Task: estimate the ωB97M-V//PBE0-D3(BJ) result for the gas-phase reaction CH3CH2C(O)CHCHCCH → CHCCHCHCO + C2H5.
Answer: 298 K enthalpy of reaction 314.3 kJ mol⁻¹

Q: What does r²SCAN give for vacancy-assisted Fe migration in tetragonal titanium trialuminide (I4/mmm) (on Al's site, paired with a vacancy of Al) (remark: not checked against measurements)?
A: The solute–vacancy binding enthalpy at 0 K (positive when the pair is bound) is 0.07 eV.

Task: estimate the r2SCAN+rVV10 result for the reaction Si-Si + NH3 → Si-NH2 + H-Si of one molecule with one Si-Si bond in a-SiC:H with 42 at.% H (modeled as Si40C44H60) (at one 2.39 Å bond picked for a low product, with the attacked Si bonded to 1 H, 2 C and 1 Si, and the leaving Si to 2 C and 2 Si at angles of 95°, 115° and 130° to the bond, in the product) (remark: the glass is a bond-switching model).
Answer: distance between the attacked and leaving Si atoms 3.41 angstrom, d(Si–N) between the attacked atom and the N from the molecule 1.71 angstrom, interatomic distance between the reacting molecule's N and the migrating H 3.04 angstrom and distance d(Si–H) between the leaving and transferred atoms 1.48 angstrom

Q: What does HSE06 on r2SCAN geometries give for a Ga atom (bonded to 4 O; 2.66 Å from the defect) at interstitial H (charge -1; as a hydroxyl; nearest metals Ga at 2.2 Å, Zn at 2.3 Å, Ga at 2.7 Å, Ga at 2.7 Å and In at 3.0 Å) in amorphous InGaZnO4 (remark: such values missed their lab check; a learned potential made the glass; metals trap two of the electrons, and in HSE06 such forms are almost never as stable as charge +1)?
A: The ⁷¹Ga NMR quadrupolar coupling parameter C_Q is 15.1 MHz.

Task: estimate the r²SCAN result for Y-substituted polar orthorhombic HfO2 with Y on 12.5% of cation sites and 3.12% of the O sites vacant to compensate it (stress-free, one quasi-random Hf28Y4O62 cell, uniform polarization reversal with the polar and spacer layers swapping roles) (remark: the same calculation in r2SCAN+rVV10 missed its lab check; real films switch at far lower fields).
Answer: intrinsic coercive field for forward switching, from the steepest slope of the energy path 9.6 MV/cm and intrinsic coercive field from the maximum slope of the switching path, backward 3.6 MV/cm

Q: What does one-shot HSE06 on r2SCAN+rVV10 orbitals and geometries give for an unsupported slab model of β-Ga2O3(100) built from 6 cation layers of the C2/m crystal (indexed on a 12.2 × 3.0 × 5.8 Å cell, 2×1 cell, with 4 H2O taken up on each face per 35 Å² cell) (remark: not checked against measurements)?
A: The energy relative to the bulk β (C2/m) phase and free H2O at 0 K is -87.3 meV per cation.

Q: What does rev-vdW-DF2 give for an ordered monolayer of the carboxylic acid C11H5F17O2 (R-COOH → RCOO* + ½ H2, R = 1H,1H,2H,2H-perfluorodecyl) on bare (100) surface of TiN (2.8 molecules per nm², 1 per cell) (remark: not checked against measurements)?
A: The energy of reaction per attached molecule starting from the unfunctionalised substrate and the gas (negative if downhill) is -2.83 eV, the ΔE_rxn per unit area (vs uncoated surface + gas, negative if exothermic) is -7.9 eV/nm² and the work function of the surface without the monolayer is 3.20 eV.

Q: What does r2SCAN+rVV10 give for a free-standing Hf0.5Zr0.5O2 slab (parent phase: monoclinic P21/c, orientation: (110), cation layers: 8) (Hf and Zr in alternate planes, with 3 H2O taken up on each face per 38 Å² cell) (remark: not checked against measurements; sensitive to the arrangement of H)?
A: The effective CN in cation plane 7, counted from the surface of higher vacuum energy is 6.8 and the effective CN in cation plane 8, counted from the surface of higher vacuum energy is 6.6.

Q: What does r2SCAN+rVV10//rev-vdW-DF2 give for the Zn(C10H22N2)Cl2 crystal (C10H22N2: SMILES CN(C)C1CCCCC1N(C)C) (molecular crystal, space group P21/c, 4 formula units per primitive cell, an ordered model of a disordered crystal) (remark: the same calculation in rev-vdW-DF2 missed its lab check on differences between like compounds)?
A: The sublimation energy at 0 K without ZPE is 143.7 kJ mol⁻¹ and the subl. enthalpy (298 K, ΔE_static − 2RT approximation) is 138.8 kJ mol⁻¹.

Q: What does r²SCAN give for hexagonal gallium mononitride (P6_3mc) (wurtzite structure, in shear on (11-22) along [-1-123], other stresses relaxed) (remark: this method missed its lab check)?
A: The ideal shear strength (first maximum of the true stress) is 21.2 GPa and the τ_ideal/G is 0.166.

Q: What does r2SCAN+rVV10 give for Lu-doped wurtzite Al0.67Sc0.33N with Lu on 16.7% of cation sites (stress-free, one quasi-random Al24Sc16Lu8N48 cell) (remark: not checked against measurements)?
A: The unit-cell dimension a is 3.390 angstrom and the unit-cell dimension along the c axis is 4.961 angstrom.

Q: What does r2SCAN+rVV10 give for rearranged F-containing amorphous HfO2 after replacement of 3.3 O/nm² with 2 F each (1.20 nm² cell) (remark: a rebuilt layer, which a real surface needn't reach; one patch of a glass that a learned potential made; the slab may be too thin)?
A: The ΔE_vac vs. the unmodified surface (referenced to the potential deep in the slab) is 0.51 eV.

Q: What does r²SCAN give for the Ca vacancy in the terminating Ca layer of C15-structured Al2Ca(100) (ideal cut, lowest-energy termination) (remark: not checked against measurements; this ideal face wouldn't be stable in equilibrium)?
A: The Vineyard attempt frequency (along the faster of two perpendicular surface axes) is 21 THz and the magnitude of the saddle's imaginary frequency (along the faster of two perpendicular surface axes) is 1.4 THz.

Task: estimate the vdW-DF2 result for MoOCl4 adsorbed on bare NiAl(110) (coverage 1.08 per nm², intact) (remark: at best metastable, as a reacted form is lower in r2SCAN+rVV10).
Answer: shortest bond from adsorbate O to surface Al 1.82 angstrom

Task: estimate the HSE06 result for N replacing O in the Ti3AlC(001)/m-HfO2(001)/Ti3AlC(001) MIM stack (8.7 Å from the electrode's outer plane at interface 1, in the monoclinic HfO2, at a site bonded to 3 Hf, 7.5×10¹³ per cm²) (remark: one site in one model; run without spin).
Answer: stable charge state for E_F at the electrode Fermi level -1 e, electrons donated by the defect to the electrode (Bader) -0.13, shortest bond distance from the N atom, to a neighboring Hf 1.98 angstrom and Bader partial charge of N -1.71 e

Q: What does r2SCAN-D4//ωB97X-D3(BJ) give for the gas-phase dissociation SnH3(SiMe3) → SnH3 + SiMe3 (remark: not checked against measurements)?
A: The BDE(0 K) is 2.74 eV.